DFT results

Task: estimate the RPBE ΔSCF on r²SCAN+rVV10 geometries result for a surface Mo atom (bonded to 2 O and 10 Mo, and to C of the adsorbate; 1.1 Å below the adsorbate-free surface's top heavy atom) beside reacted GaMe3 (split into C2H6Ga (on O) and CH3 (on Mo)) on Mo(110) surface with a 1/2 ML (2×1) oxygen overlayer in threefold sites (adsorbed at an areal density of 0.89/nm²) (remark: its lab check passed, but had no case like this; other products may be lower).
Answer: core-level Mo 3d5/2 binding energy (from the Fermi level, calibrated to one measured line) 228.31 eV and core-level Mo 3d5/2 binding-energy shift (relative to the substrate's own line) 0.42 eV